First-principles data

Task: estimate the PBEsol result for ordered Hg0.5Zn0.5S0.75Te0.25 (No. 156).
Answer: shear modulus (Hill average) 16.79 GPa, Young's modulus (Hill average) 45.92 GPa, elastic constant C11 77.50 GPa, elastic constant C12 45.40 GPa, elastic constant C13 42.98 GPa and elastic constant C33 108.7 GPa

Task: estimate the PET-OMat-S (machine-learned potential) result for Fe8Ir (No. 139).
Answer: shear modulus (Hill average) 94.31 GPa, Young's modulus (Hill average) 173.6 GPa, elastic constant C11 218.3 GPa, elastic constant C12 -89.76 GPa, elastic constant C13 21.89 GPa and elastic constant C33 104.7 GPa

Task: estimate the PET-MAD-S 1.6 (machine-learned potential) result for GaHPRb (No. 156).
Answer: shear modulus (Hill average) 26.64 GPa, Young's modulus (Hill average) 65.73 GPa, elastic constant C11 97.90 GPa, elastic constant C12 23.70 GPa, elastic constant C13 23.77 GPa and elastic constant C33 50.03 GPa

Task: estimate the PBEsol result for AgCs2CuNa4O4 (No. 65) (remark: doubtful: it relaxed to a cell whose proportions differ from the given one's by over 8%).
Answer: shear modulus (Hill average) 9.06 GPa, Young's modulus (Hill average) 25.25 GPa, highest zone-centre vibration of the computed cell 599.1 cm⁻¹, median energy of the optical transitions 5.493 eV, energy of mixing from CsNa2CuO2 and CsNa2AgO2 in the I4/mmm structure 3.064 meV/atom and Poisson's ratio (Hill average) 0.393